Relaxed structures from a DFT study of Zn on Hf's site near the interface of amorphous HfO2 on amorphous InGaZnO4

They can include metastable forms and reference structures, such as a clean host or a free molecule. Learned potentials proposed many of the starting structures, and made any amorphous part.

A periodic cell (Ga20Hf39In20O160Zn21, charge +3, net moment 1 μB), relaxed in r2SCAN:
260
Lattice="11 0 0 0 11 0 0 0 26.3517" pbc="T T T"
O 5.961 8.319 0.237
In 1.694 9.307 0.222
O 7.897 1.486 0.259
O 4.942 0.327 0.507
O 4.281 5.753 0.496
Ga 0.863 4.365 0.689
O 3.392 8.247 0.711
O 10.345 5.595 0.852
In 9.71 2.15 1.057
Zn 5.138 2.24 1.07
O 0.18 7.965 1.096
O 7.613 9.962 1.381
Zn 6.892 7.376 1.633
O 7.154 5.367 1.683
In 4.908 9.578 1.742
In 9.659 9.566 1.801
O 0.735 10.309 1.837
Zn 7.216 0.707 1.918
In 1.887 1.044 1.906
O 1.865 5.42 1.936
O 0.698 2.861 1.978
O 3.58 2.207 2.245
Ga 8.982 5.525 2.222
O 8.706 7.489 2.271
Ga 0.622 6.789 2.438
O 6.486 2.395 2.519
In 3.591 6.711 2.477
O 9.217 0.848 2.713
O 9.189 3.685 2.704
O 3.245 10.449 2.789
Zn 2.914 3.836 2.923
O 5.36 7.799 2.869
Zn 6.233 4.239 3.056
O 1.902 7.852 3.184
O 5.908 10.88 3.304
O 4.493 4.895 3.488
O 10.421 5.964 3.601
Ga 1.622 9.663 3.568
Zn 4.27 0.953 3.685
In 0.066 3.882 3.831
Zn 8.137 2.429 3.91
O 10.287 9.303 3.881
O 1.225 0.621 4.078
O 7.635 6.026 4.546
In 9.113 7.632 4.514
In 10.185 0.36 4.603
O 1.959 4.098 4.594
Ga 6.848 10.434 4.806
O 3.664 6.845 4.915
In 5.804 7.274 4.85
O 7.317 8.718 5.011
O 6.753 3.329 5.061
O 8.155 0.729 5.245
O 10.203 2.63 5.215
O 3.736 1.751 5.36
O 2.089 9.475 5.422
In 3.646 4.827 5.585
Ga 7.252 4.864 5.929
In 2.023 0.64 6.082
Zn 5.41 2.185 6.07
Ga 2.975 8.028 6.107
O 5.947 0.098 6.301
O 5.616 5.648 6.347
O 9.906 7.518 6.474
O 10.957 10.735 6.492
O 4.747 8.463 6.715
Zn 0.373 8.797 6.784
Ga 10.623 3.061 6.96
Ga 7.722 0.987 7.094
O 0.067 4.772 7.444
O 8.33 4.901 7.419
O 1.815 7.435 7.381
Ga 4.863 10.151 7.45
O 0.991 1.922 7.609
O 3.285 4.51 7.61
Ga 9.758 6.107 7.6
O 6.43 2.238 7.726
O 3.138 10.743 7.71
O 9.17 2.175 7.775
Zn 5.51 6.969 7.786
Zn 1.73 5.618 8.107
O 8.434 10.6 8.071
In 10.387 0.391 8.433
O 7.187 7.255 8.688
O 0.578 9.532 8.833
In 7.794 3.463 8.94
O 5.717 10.415 9.058
Zn 2.003 2.266 9.173
Ga 2.349 10.008 9.243
Ga 4.184 4.526 9.308
O 4.514 6.432 9.335
O 10.25 6.675 9.346
In 7.596 9.163 9.252
Zn 5.496 1.424 9.42
O 3.933 2.652 9.563
O 6.092 4.463 10.036
O 3.609 8.891 9.974
O 2.38 5.406 10.125
Ga 10.894 8.334 10.083
O 2.15 0.461 10.301
O 7.144 1.937 10.294
O 10.101 0.946 10.395
O 8.958 3.97 10.638
In 6.352 6.573 10.574
Ga 3.132 7.139 10.567
O 9.272 9.046 10.608
Ga 9.617 5.689 10.795
Ga 4.955 9.836 10.919
O 1.372 2.767 10.958
O 1.386 7.907 11.095
O 6.476 8.748 11.072
O 5.053 0.656 11.309
In 8.338 0.657 11.368
Zn 0.636 0.592 11.564
In 3.364 1.86 11.586
O 8.191 6.46 11.643
Zn 6.808 3.384 11.72
Ga 1.699 4.426 11.665
O 10.975 5.199 11.928
O 4.544 6.825 11.956
O 3.524 3.958 12.114
In 9.858 3.242 12.494
In 8.621 8.461 12.578
O 0.228 9.928 12.556
O 4.359 9.616 12.724
O 7.933 2.176 12.888
Ga 4.481 5.247 12.909
Ga 1.031 8.318 12.977
O 8.056 10.505 13.02
O 10.783 1.55 13.187
O 6.219 4.574 13.171
O 2.654 1.009 13.329
Zn 5.53 8.27 13.347
O 2.002 6.674 13.449
O 10.384 7.471 13.407
O 1.183 3.913 13.593
Zn 7.781 5.83 13.778
O 7.209 7.655 13.845
O 9.372 4.606 14.038
Zn 10.277 10.723 13.969
Hf 0.215 5.71 14.163
Zn 3.271 10.316 14.152
Hf 1.432 2.116 14.47
Hf 7.427 0.976 14.618
O 4.258 5.49 14.74
O 1.886 8.871 14.688
O 5.661 2.261 15.048
Hf 3.001 7.113 15.242
O 4.71 8.236 15.158
Hf 5.697 4.231 15.398
O 8.969 10.883 15.393
O 0.678 0.315 15.513
O 8.427 2.365 15.727
O 6.085 10.837 15.69
O 2.88 2.598 15.844
O 7.347 5.243 15.779
O 1.647 5.651 15.832
O 0.088 2.796 15.925
O 10.199 6.003 15.958
O 3.368 10.707 16.061
Hf 9.204 4.252 16.254
Hf 4.534 1.256 16.503
Hf 10.006 1.156 16.574
Hf 5.834 9.027 16.672
Hf 1.335 9.739 16.7
O 7.545 8.124 16.845
O 2.437 7.861 17.098
O 10.844 8.262 17.109
O 5.378 4.25 17.325
Hf 1.782 3.337 17.483
Hf 0.631 6.411 17.456
O 10.904 4.315 17.674
O 5.098 7.371 17.791
O 10.494 10.6 17.826
O 5.867 1.45 18.015
O 8.325 4.593 18.052
Hf 6.754 6.078 18.087
Hf 9.056 8.783 18.058
O 9.367 2.013 18.296
O 3.487 2.254 18.253
O 2.264 10.242 18.351
O 5.136 9.879 18.462
O 8.001 10.429 18.545
O 2.142 5.127 18.552
O 1.051 1.961 18.669
Hf 3.582 8.475 18.956
Hf 5.237 3.187 19.121
O 8.142 7.186 19.097
Hf 9.857 3.808 19.347
O 10.616 6.075 19.322
Hf 9.664 0.447 19.628
O 1.692 7.74 19.634
Hf 6.325 0.206 19.704
Hf 2.571 0.831 19.66
O 5.873 5.277 19.672
O 9.991 8.822 19.963
O 6.854 2.474 20.161
O 4.576 1.243 20.356
Hf 1.418 5.731 20.375
O 0.494 0.134 20.609
O 4.299 7.563 20.599
O 3.02 9.897 20.597
O 4.173 3.794 20.749
O 0.471 4 20.743
O 8.676 4.839 20.691
O 9.689 2.214 20.755
Hf 9.309 6.851 20.807
O 8.108 0.151 20.909
Hf 0.864 9.091 20.983
O 2.288 1.921 21.41
O 5.98 9.88 21.371
Hf 4.701 5.684 21.523
Hf 7.532 3.45 21.746
O 0.216 7.043 21.728
O 7.847 7.789 21.815
Hf 0.384 2.189 21.878
O 2.594 5.923 21.979
Hf 4.209 9.194 22.213
Hf 4.15 2.281 22.278
O 6.52 5.133 22.315
Hf 7.88 9.752 22.378
O 2.111 8.685 22.571
O 9.987 9.495 22.598
O 9.034 5.657 22.749
O 4.164 0.201 22.854
O 6.208 2.32 22.958
O 4.171 4.232 23.143
O 5.045 7.32 23.061
O 8.811 2.869 23.196
Hf 1.554 6.962 23.429
O 0.578 0.77 23.462
O 0.461 3.358 23.516
Hf 7.16 6.738 23.504
O 8.466 0.195 23.939
O 7.119 8.736 24.026
O 3.26 2.118 24.278
Hf 9.738 4.368 24.321
Hf 10.31 10.397 24.374
O 0.124 5.98 24.541
O 3.922 9.258 24.511
Hf 7.418 1.895 24.606
O 2.951 6.289 24.746
O 0.643 8.581 24.845
Hf 4.064 0.24 24.873
O 6.105 0.271 25.029
Hf 1.164 2.023 25
O 5.816 5.869 24.994
O 8.541 6.338 25.032
Hf 3.927 4.309 25.064
Hf 4.533 7.474 25.329
O 8.153 3.682 25.404
O 5.474 3.2 25.82
Hf 10.177 7.266 25.798
Zn 7.308 9.633 25.754
O 10.738 0.792 25.931
O 10.702 3.34 25.911
O 9.347 9.174 25.863
O 2.23 3.662 26.003
O 2.315 0.366 26.065
Zn 6.802 4.726 26.246

A periodic cell (Ga20Hf39In20O160Zn21, charge +2), relaxed in r2SCAN:
260
Lattice="11 0 0 0 11 0 0 0 26.3517" pbc="T T T"
In 1.575 9.332 0.237
O 5.055 0.438 0.281
O 7.794 1.709 0.34
O 5.956 8.454 0.312
O 4.286 5.82 0.462
O 8.517 9.858 0.531
Ga 0.751 4.44 0.706
O 3.346 8.385 0.705
O 10.205 5.615 0.92
In 9.671 2.19 1.073
Zn 5.05 2.405 1.061
O 0.065 8.014 1.27
Zn 6.806 7.363 1.707
O 7.101 5.343 1.779
In 4.875 9.559 1.795
Zn 7.291 0.83 1.939
In 1.808 1.133 1.917
O 0.571 2.896 1.968
O 1.711 5.467 2.006
O 0.843 10.302 1.994
O 3.42 2.367 2.118
In 9.749 9.555 2.193
Ga 8.906 5.58 2.338
In 3.599 6.598 2.281
O 8.581 7.555 2.446
Ga 0.635 6.896 2.645
O 6.017 2.129 2.745
O 9.243 0.821 2.812
O 9.092 3.696 2.782
O 6.654 10.27 2.794
O 3.484 10.722 2.8
O 5.24 7.747 2.917
Zn 2.832 3.938 2.976
Zn 6.223 4.103 3.13
O 2.029 7.934 3.211
O 4.488 4.861 3.477
Ga 1.988 9.783 3.594
Zn 4.362 1.346 3.69
O 10.363 6.022 3.694
In 10.976 3.914 3.842
O 1.307 0.657 4.135
Zn 8.344 2.351 4.151
O 10.143 9.275 4.191
O 1.823 4.081 4.613
O 7.545 5.966 4.615
Ga 6.858 10.299 4.624
In 8.924 7.6 4.703
In 10.274 0.316 4.811
In 5.625 7.094 4.882
O 6.86 3.281 4.984
O 3.53 6.602 5.04
O 10.123 2.587 5.231
O 7.108 8.608 5.217
O 5.356 0.062 5.425
O 8.13 0.49 5.414
O 3.77 2.247 5.433
O 2.537 9.613 5.355
In 3.568 4.554 5.699
Zn 5.601 2.067 5.987
Ga 7.218 4.779 5.989
In 2.178 0.705 6.114
Ga 2.897 7.954 6.054
O 5.547 5.434 6.433
O 9.735 7.528 6.639
O 0.205 10.735 6.602
O 4.683 8.296 6.729
Ga 10.596 3.078 6.98
Zn 0.178 8.809 6.98
Ga 4.899 10.101 6.988
Ga 7.895 0.693 7.313
O 1.665 7.505 7.291
O 8.353 4.76 7.424
O 1.069 2.01 7.507
O 0.035 4.795 7.45
O 6.635 2.093 7.59
Ga 9.675 6.067 7.704
O 3.325 10.796 7.726
O 3.114 4.505 7.77
Zn 5.484 6.858 7.815
O 9.319 2.066 7.888
O 6.327 10.506 8.078
Zn 1.666 5.777 8.171
O 8.929 10.469 8.217
O 7.236 7.131 8.64
In 10.743 0.524 8.689
Zn 2.244 2.957 8.665
O 0.636 9.454 8.877
In 7.852 3.312 8.958
In 7.721 9.063 9.079
Zn 5.571 1.204 9.156
Ga 2.453 9.967 9.187
O 4.112 2.588 9.308
O 4.557 6.289 9.405
O 10.264 6.67 9.418
Ga 4.413 4.414 9.571
O 3.702 8.829 9.9
O 6.285 4.409 10.074
O 2.107 5.728 10.125
O 1.841 0.345 10.197
Ga 10.932 8.331 10.175
O 7.132 1.768 10.278
O 1.526 2.904 10.514
O 10.066 1.047 10.634
O 9.035 3.913 10.576
In 6.425 6.603 10.579
Ga 3.163 7.166 10.617
O 9.284 9.023 10.68
O 4.798 0.423 10.753
Ga 9.661 5.622 10.834
O 6.503 8.847 10.826
In 3.226 1.719 11.148
Ga 4.887 9.68 11.138
O 1.456 8.102 11.208
In 8.252 0.426 11.376
O 3.737 4.097 11.532
Ga 1.753 4.442 11.462
Zn 0.585 0.343 11.666
Zn 6.796 3.215 11.711
O 8.235 6.418 11.652
O 0.007 5.03 11.932
O 4.624 6.83 11.935
In 9.854 3.033 12.339
In 8.77 8.443 12.691
O 0.023 9.802 12.708
Ga 4.509 5.197 12.783
O 7.976 2.052 12.88
O 4.37 9.428 12.85
O 2.798 0.998 13.106
O 6.192 4.443 13.117
Ga 1.052 8.274 13.063
O 7.998 10.425 13.14
O 0.011 1.57 13.206
O 1.621 3.91 13.388
O 10.461 7.292 13.373
O 2.038 6.646 13.474
Zn 5.601 8.184 13.54
Zn 7.81 5.701 13.614
O 7.304 7.56 13.823
O 9.462 4.473 13.934
Hf 0.311 5.538 14.077
Zn 3.339 10.34 14.148
Zn 10.467 10.819 14.153
Hf 1.704 2.163 14.341
O 4.23 5.435 14.603
Hf 7.589 0.929 14.698
O 1.898 8.845 14.73
O 5.839 2.232 15.102
Hf 3.005 7.054 15.259
O 4.733 8.112 15.32
Hf 5.64 4.198 15.369
O 0.874 0.321 15.548
O 9.16 10.953 15.514
O 7.328 5.165 15.572
O 8.674 2.38 15.728
O 3.145 2.655 15.758
O 0.401 2.863 15.777
O 10.27 5.976 15.835
O 6.235 10.816 15.776
O 1.72 5.504 15.867
O 3.541 10.688 16.03
Hf 9.127 4.326 16.138
Hf 4.644 1.25 16.508
Hf 10.276 1.298 16.67
Hf 1.264 9.666 16.717
Hf 5.802 9.049 16.752
O 7.471 8.037 16.927
O 2.358 7.795 17.11
O 10.768 8.215 17.117
Hf 1.839 3.398 17.334
O 5.398 4.336 17.327
Hf 0.573 6.354 17.411
O 10.836 4.256 17.614
O 10.489 10.581 17.827
O 8.259 4.654 17.945
O 5.037 7.418 17.921
O 5.888 1.523 18.065
Hf 9.008 8.755 18.111
O 3.466 2.326 18.248
Hf 6.685 6.123 18.163
O 1.032 1.852 18.301
O 9.31 1.959 18.321
O 2.265 10.217 18.304
O 2.072 5.138 18.548
O 5.068 9.944 18.497
O 7.924 10.38 18.578
Hf 3.519 8.49 18.969
Hf 5.183 3.252 19.151
O 8.086 7.194 19.194
Hf 9.749 3.794 19.281
O 10.551 6.1 19.296
Hf 9.593 0.393 19.632
Hf 2.522 0.847 19.592
Hf 6.258 0.252 19.728
O 5.782 5.325 19.721
O 1.635 7.769 19.668
O 9.946 8.931 19.976
O 6.766 2.544 20.239
O 4.509 1.283 20.345
Hf 1.338 5.749 20.352
O 0.482 0.191 20.552
O 8.597 4.778 20.591
O 4.205 7.611 20.644
O 2.942 9.94 20.591
O 9.656 2.192 20.737
O 0.405 3.993 20.659
O 4.107 3.84 20.794
O 8.02 0.202 20.924
Hf 9.208 6.723 20.891
Hf 0.8 9.131 20.962
O 2.232 1.967 21.325
O 5.904 9.905 21.375
Hf 4.612 5.74 21.594
O 0.109 7.056 21.739
Hf 0.339 2.224 21.822
Hf 7.487 3.535 21.788
O 7.839 7.84 21.839
O 2.476 5.951 21.992
Hf 4.145 9.196 22.203
Hf 4.072 2.355 22.29
O 6.443 5.188 22.322
Hf 7.796 9.788 22.363
O 2.009 8.734 22.591
O 9.897 9.646 22.6
O 4.101 0.245 22.838
O 8.901 5.709 22.886
O 6.106 2.37 23.031
O 4.949 7.367 23.052
O 8.736 2.812 23.232
O 4.079 4.295 23.224
Hf 1.445 7.013 23.43
O 0.503 0.86 23.454
O 0.387 3.429 23.463
Hf 7.156 6.76 23.55
O 6.946 8.801 23.97
O 8.261 0.201 24.11
O 3.078 2.114 24.225
Hf 9.68 4.431 24.224
Hf 10.212 10.562 24.338
O 3.853 9.298 24.5
O 0.047 6.024 24.636
Hf 7.306 2.125 24.696
O 2.877 6.421 24.722
Hf 3.845 0.268 24.805
O 5.788 5.962 24.921
O 0.495 8.648 24.89
Hf 1.074 2.154 24.985
Hf 3.874 4.484 25.172
O 8.004 3.958 25.256
O 8.349 6.721 25.288
O 5.873 0.372 25.379
Hf 4.49 7.505 25.355
Zn 7.056 9.707 25.596
O 5.439 3.242 25.779
O 10.689 0.895 25.946
O 10.601 3.434 25.9
Hf 10.101 7.232 25.924
O 9.5 9.319 25.925
O 2.141 3.768 25.996
O 2.226 0.397 26.098
Zn 6.708 4.938 26.29

A periodic cell (Ga20Hf39In20O160Zn21, charge +2), relaxed in r2SCAN:
260
Lattice="11 0 0 0 11 0 0 0 26.3517" pbc="T T T"
O 6.008 8.34 0.246
In 1.68 9.311 0.226
O 5.137 0.402 0.278
O 7.824 1.732 0.338
O 4.368 5.775 0.443
Ga 0.84 4.4 0.677
O 3.454 8.355 0.652
O 10.321 5.591 0.867
Zn 5.144 2.42 0.982
In 9.707 2.197 1.069
O 0.175 7.976 1.158
O 7.638 10.066 1.296
Zn 6.855 7.264 1.636
O 7.17 5.291 1.706
In 5.01 9.577 1.735
In 9.656 9.554 1.84
In 1.871 1.097 1.877
O 0.803 10.304 1.893
Zn 7.261 0.786 1.977
O 0.666 2.881 1.957
O 1.811 5.42 1.985
O 3.543 2.301 2.079
Ga 8.992 5.541 2.239
In 3.649 6.643 2.217
O 8.664 7.473 2.27
Ga 0.684 6.863 2.535
O 6.204 2.3 2.602
O 3.408 10.613 2.647
O 9.226 0.902 2.758
O 9.192 3.715 2.759
O 5.341 7.768 2.842
Zn 2.951 3.881 2.921
Zn 6.298 4.18 3.114
O 2.066 7.903 3.114
O 6.02 10.81 3.28
Zn 4.508 1.186 3.523
O 4.545 4.894 3.506
Ga 1.931 9.73 3.501
O 10.453 6.014 3.638
In 0.101 3.924 3.817
O 10.139 9.281 3.891
O 1.3 0.632 4.06
Zn 8.383 2.423 4.107
O 7.62 5.975 4.526
In 9.053 7.601 4.54
In 10.278 0.273 4.608
O 1.978 4.035 4.594
In 5.737 7.186 4.817
Ga 6.899 10.374 4.829
O 6.866 3.279 5.043
O 3.637 6.788 4.985
O 7.247 8.633 5.047
O 10.225 2.633 5.195
O 8.241 0.634 5.289
O 3.837 1.831 5.258
O 2.416 9.581 5.307
In 3.654 4.775 5.595
Ga 7.277 4.832 5.935
In 2.156 0.656 6.038
Zn 5.484 2.149 6.068
Ga 3.004 8.05 6.111
O 5.974 0.077 6.281
O 5.636 5.574 6.362
O 9.862 7.499 6.498
O 0.09 10.662 6.484
O 4.772 8.423 6.752
Zn 0.311 8.751 6.891
Ga 10.658 3.059 6.952
Ga 7.768 0.93 7.124
O 1.786 7.479 7.344
O 0.079 4.78 7.431
O 8.351 4.866 7.421
Ga 4.91 10.116 7.454
O 1.04 1.917 7.555
O 3.256 4.509 7.613
Ga 9.748 6.094 7.632
O 6.492 2.208 7.71
O 3.193 10.754 7.711
O 9.226 2.144 7.765
Zn 5.568 6.937 7.777
Zn 1.734 5.651 8.107
O 8.517 10.543 8.065
In 10.454 0.384 8.421
O 7.232 7.224 8.705
In 7.822 3.436 8.946
O 0.602 9.523 8.869
O 5.792 10.392 9.027
Zn 2.029 2.279 9.142
Ga 2.393 10.006 9.238
Ga 4.192 4.52 9.294
O 4.529 6.418 9.31
In 7.594 9.152 9.268
Zn 5.513 1.381 9.43
O 10.279 6.685 9.356
O 3.947 2.656 9.534
O 6.11 4.441 10.03
O 3.646 8.89 9.973
O 2.385 5.417 10.112
Ga 10.908 8.347 10.136
O 2.143 0.467 10.268
O 7.188 1.919 10.28
O 10.12 0.92 10.386
O 9.036 3.962 10.591
In 6.352 6.555 10.579
Ga 3.16 7.14 10.571
O 9.272 9.032 10.636
Ga 9.638 5.689 10.796
O 1.361 2.764 10.922
Ga 4.936 9.827 11.046
O 1.413 7.903 11.11
O 6.48 8.737 11.088
O 5.042 0.655 11.265
In 8.356 0.624 11.359
Zn 0.654 0.587 11.56
In 3.374 1.835 11.559
Ga 1.702 4.413 11.637
O 8.194 6.424 11.648
Zn 6.759 3.313 11.71
O 0 5.208 11.925
O 4.554 6.76 11.926
O 3.51 3.926 12.099
In 9.861 3.222 12.458
In 8.59 8.432 12.588
O 0.26 9.925 12.555
O 4.256 9.455 12.754
O 7.933 2.15 12.878
Ga 4.467 5.209 12.9
Ga 1.053 8.312 12.989
O 8.06 10.486 13.021
O 10.779 1.538 13.178
O 6.195 4.517 13.153
O 2.642 0.994 13.309
O 10.39 7.466 13.387
Zn 5.499 8.215 13.409
O 2.012 6.663 13.459
O 1.186 3.893 13.582
Zn 7.762 5.78 13.731
O 7.194 7.612 13.855
O 9.384 4.584 13.999
Zn 10.274 10.707 13.954
Hf 0.223 5.697 14.141
Zn 3.28 10.305 14.145
Hf 1.432 2.1 14.459
Hf 7.423 0.955 14.612
O 4.251 5.476 14.728
O 1.858 8.841 14.725
O 5.653 2.236 15.054
Hf 2.991 7.098 15.263
O 4.711 8.193 15.251
Hf 5.679 4.211 15.396
O 8.966 10.867 15.384
O 0.665 0.297 15.507
O 8.428 2.345 15.711
O 7.342 5.2 15.7
O 6.089 10.813 15.706
O 2.879 2.59 15.835
O 1.645 5.622 15.842
O 0.093 2.78 15.925
O 10.195 5.996 15.924
O 3.35 10.706 16.049
Hf 9.188 4.248 16.206
Hf 4.523 1.24 16.507
Hf 9.997 1.143 16.57
Hf 5.842 9.013 16.714
Hf 1.296 9.716 16.695
O 7.517 8.024 16.914
O 2.402 7.839 17.117
O 10.803 8.239 17.133
O 5.381 4.26 17.33
Hf 1.758 3.337 17.464
Hf 0.595 6.39 17.452
O 10.874 4.317 17.661
O 5.073 7.38 17.846
O 10.467 10.582 17.818
O 5.856 1.463 18.024
O 8.298 4.594 17.981
Hf 6.745 6.081 18.115
Hf 9.034 8.732 18.126
O 3.468 2.261 18.247
O 9.319 1.966 18.291
O 2.233 10.239 18.338
O 5.095 9.9 18.463
O 1.029 1.958 18.649
O 2.106 5.119 18.56
O 7.952 10.38 18.551
Hf 3.548 8.477 18.946
Hf 5.208 3.199 19.134
O 8.104 7.16 19.19
Hf 9.808 3.767 19.314
O 10.576 6.095 19.337
Hf 9.642 0.397 19.631
Hf 2.553 0.831 19.649
O 1.663 7.737 19.644
Hf 6.297 0.222 19.709
O 5.826 5.282 19.682
O 9.965 8.898 19.985
O 6.807 2.482 20.198
O 4.545 1.258 20.35
Hf 1.373 5.722 20.373
O 0.486 0.139 20.612
O 8.63 4.75 20.592
O 4.26 7.577 20.602
O 2.99 9.9 20.581
O 9.679 2.173 20.736
O 0.426 3.992 20.732
O 4.133 3.812 20.766
O 8.072 0.155 20.916
Hf 9.235 6.705 20.903
Hf 0.831 9.087 20.953
O 2.267 1.921 21.395
O 5.949 9.886 21.365
Hf 4.673 5.706 21.543
O 0.155 7.048 21.741
Hf 0.362 2.173 21.849
Hf 7.526 3.481 21.759
O 7.857 7.831 21.863
O 2.542 5.949 21.981
Hf 4.186 9.182 22.183
Hf 4.119 2.329 22.285
O 6.496 5.156 22.293
Hf 7.833 9.79 22.407
O 2.055 8.718 22.57
O 9.898 9.578 22.656
O 4.174 0.217 22.824
O 8.957 5.689 22.868
O 6.161 2.327 22.998
O 5.021 7.367 23.028
O 8.785 2.799 23.202
O 4.129 4.271 23.181
Hf 1.507 7 23.422
O 0.502 0.803 23.481
O 0.443 3.381 23.476
Hf 7.221 6.715 23.54
O 8.308 0.187 24.093
O 7.024 8.774 24.075
O 3.147 2.081 24.213
Hf 9.745 4.401 24.216
Hf 10.243 10.457 24.414
O 3.883 9.272 24.463
O 0.098 6.012 24.579
Hf 7.357 2.046 24.672
O 2.935 6.38 24.709
Hf 3.942 0.24 24.792
O 5.819 5.899 24.867
O 0.584 8.645 24.872
Hf 1.125 2.078 24.987
Hf 3.931 4.446 25.124
O 8.091 3.869 25.262
O 8.401 6.588 25.271
Hf 4.553 7.486 25.282
O 5.964 0.277 25.39
O 5.502 3.197 25.679
Zn 7.415 9.484 25.806
O 10.669 3.383 25.889
Hf 10.152 7.242 25.864
O 9.368 9.22 25.944
O 10.721 0.832 25.977
O 2.214 3.721 25.972
O 2.294 0.38 26.054
Zn 6.778 4.887 26.22
